Calculated properties

PET-OMAD-S (machine-learned potential) predicts that SrSiAs$_{2}$ (I$\bar{4}$2d, no. 122) has a lowest optical phonon frequency at Γ (imaginary shown as negative) of 48.55 cm-1.
r²SCAN gives the K$_\text{Ba}$ defect in BaPtGe (P2$_{1}$3, no. 198) (12.5% K substitution) a DOS near E$_{F}$ (about ±0.4 eV) of 0.343 states/eV per atom.
GGA-PBEsol predicts that Y$_{2}$Cu$_{2}$P$_{3}$ (P$\bar{1}$, no. 2) has a DOS near E$_{F}$ (about ±0.4 eV) of 0.170 states/eV per atom.
rVV10 predicts that CrSb$_{3}$S$_{8}$ (R$\bar{3}$m, no. 166) (remark: without LO-TO splitting) has a highest optical phonon frequency at Γ of 324 cm-1.
MACE-MPA-0 (machine-learned potential) predicts that the (101) surface of Rb2Hg2SnI4 (I4/mmm) (6.3 Å film) has a surface energy per unit area of 0.07 J m-2.
BEEF-vdW predicts that Ta$_{6}$W (C2/m, no. 12) has a DOS near E$_{F}$ (about ±0.4 eV) of 1.163 states/eV per atom.
r²SCAN predicts that the Cu$_\text{Mg}$ defect in ordered Mg$_{0.25}$Hg$_{0.75}$S (P$\bar{4}$3m, no. 215) (1 of 4 replaced) has a substitutional energy of 3.13 eV.
r²SCAN predicts that a Hf$_{4}$MoPd(110) slab (P4/mmm, no. 123) (7.0 Å thin film) has a mean nearest-neighbour distance of 2.774 angstrom, a z$_{max}$ − z$_{min}$ of the slab's atomic positions of 4.658 angstrom and a min. internuclear distance of 2.717 angstrom.